PET-OMat-S (machine-learned potential) gives NiPd2Fe in P4/mmm, no. 123 (remark: doubtful: the cell and its end members may not have kept one structure) an enthalpy of mixing ΔH_mix from the Pm-3m end members Ni3Fe and Pd3Fe of 26.97 meV atom⁻¹.